Formula; Space group; Functional; Remark; Energy of mixing from Ga2AlSbAs2 and In2AlSbAs2 in the P3m1 structure [meV/atom]
Al3As6Ga5InSb3; P31m; PBE+D3(BJ); doubtful: it includes the strain energy of another functional's geometry; -5.867
Al3As6Ga2In4Sb3; Cm; RPBE; doubtful: it includes the strain energy of another functional's geometry; 3.194